First-principles data

Q: What does r²SCAN give for (NH4)3NaSn4F12 (P1)?
A: The calculated density is 3.24 g/cm3, the formation energy ΔEcp relative to the most competing phases is 8 meV/atom and the E_coh is 3.72 eV/atom.

Q: What does GGA-PBEsol give for HfGeSi (Cmcm)?
A: The calculated density is 9.28 g/cm3, the formation energy ΔEcp relative to the most competing phases is 10 meV/atom and the DOS(EF) is 0.23 per eV per atom.

Q: What does r²SCAN+D3 give for CuHg3 (P63/mcm)?
A: The calculated density is 12.86 g/cm3 and the DOS(EF) is 0.286 per eV per atom.

Task: estimate the r²SCAN+rVV10 result for SnIr2Te2S (P21/c).
Answer: calculated density 10.47 g/cm3, formation energy ΔEcp relative to the most competing phases 0 meV/atom and E_coh 4.85 eV/atom